Calculations on the point defect Coᵢ in GaCuOS (P2₁/c, monoclinic) with the study of a defect (r2SCAN, against HSE06's band edges) yield a defect's formation energy in mid-gap, under the growth that favours it of 1.88 eV and an interstitial's formation energy in mid-gap, from its element of 1.41 eV.

Calculations on the point defect N_H in AcH₂I (P3̄m1, trigonal) with the study of a defect (r2SCAN+rVV10, against HSE06's band edges) yield a defect's formation energy in mid-gap, under the growth that favours it of 1.55 eV.

Calculations on the point defect As_O in C₆H₁₂O (Pc, monoclinic) with the study of a defect (r2SCAN+rVV10, against HSE06's band edges) yield a defect's formation energy in mid-gap, under the growth that favours it of 2.12 eV.

With the study of a defect (r2SCAN, against HSE06's band edges), we obtain for the point defect Zn_Al in ordered Sc₀.₂₅Al₀.₇₅N (Amm2, orthorhombic) a defect's formation energy in mid-gap, under the growth that favours it of 1.27 eV.

Calculations on interstitial Cu in InTa7O19 (P-6c2) with the study of a defect (r2SCAN, against HSE06's band edges) yield a defect's formation energy in mid-gap, under the growth that favours it of -0.53 eV and a mid-gap cost of interstitial Cu from its element of -0.53 eV.

Calculations on the point defect P_S in realgar (As₄S₄) (P2₁/c, monoclinic) with the study of a defect (r2SCAN+rVV10, against HSE06's band edges) yield a defect's formation energy in mid-gap, under the growth that favours it of 1.33 eV.

Calculations on interstitial F in Ag2HgSnS4 (Pmn21) with the study of a defect (r2SCAN+rVV10, against HSE06's band edges, with one trapped carrier's self-interaction removed) yield a defect's formation energy in mid-gap, under the growth that favours it of 0.85 eV and an interstitial's formation energy in mid-gap, from its element of -2.24 eV.

Calculations on the point defect Cdᵢ in ordered Ge₀.₇₅Si₀.₂₅ (P4̄m2, tetragonal) with the study of a defect (r2SCAN, against HSE06's band edges) yield a defect's formation energy in mid-gap, under the growth that favours it of 3.68 eV and an interstitial's formation energy in mid-gap, from its element of 3.68 eV.

With the study of a defect (r2SCAN, against HSE06's band edges), we obtain for the point defect V_Se in TiBa₂Se₄ (P2₁/m, monoclinic) a defect's formation energy in mid-gap, under the growth that favours it of 0.96 eV.

Calculations on Cu on Cd's site in CdZn2Se3 (Cc) with the study of a defect (r2SCAN+rVV10, against HSE06's band edges, with one trapped carrier's self-interaction removed) yield a defect's formation energy in mid-gap, under the growth that favours it of 0.31 eV and a defect's formation energy in mid-gap on its cheapest site, under the growth that favours it of 0.31 eV.

With the study of a defect (r2SCAN, against HSE06's band edges), we obtain for the point defect Fᵢ in ZrSi₂O₆ (C2/c, monoclinic) a defect's formation energy in mid-gap, under the growth that favours it of 1.07 eV and a mid-gap cost of interstitial F from its element of -1.67 eV.

With the study of a defect (r2SCAN+rVV10, against HSE06's band edges), we obtain for the point defect Sn_Se in ordered ZnTe₀.₅Se₀.₅ (R3m, rhombohedral) a defect's formation energy in mid-gap, under the growth that favours it of 1.76 eV and a defect's formation energy in mid-gap on its cheapest site, under the growth that favours it of 1.76 eV.

With the study of a defect (r2SCAN+rVV10, against HSE06's band edges), we obtain for the point defect Hᵢ in SbAs₃Te₆ (P2₁/m, monoclinic) a defect's formation energy in mid-gap, under the growth that favours it of 1.26 eV.

Calculations on vanadium replacing Sc in Sc₂Sr₂O₅ (C2/m, monoclinic) with the study of a defect (r2SCAN, against HSE06's band edges) yield a defect's formation energy in mid-gap, under the growth that favours it of -0.47 eV.

With the study of a defect (r2SCAN, against HSE06's band edges), we obtain for the point defect Seᵢ in monoclinic MoY₂O₆ a defect's formation energy in mid-gap, under the growth that favours it of 3.88 eV and an interstitial's formation energy in mid-gap, from its element of 3.88 eV.

Calculations on the point defect Mo_Cu in HgCu₂GeTeS₃ (Cm, monoclinic) with the study of a defect (r2SCAN, against HSE06's band edges) yield a defect's formation energy in mid-gap, under the growth that favours it of 2.79 eV.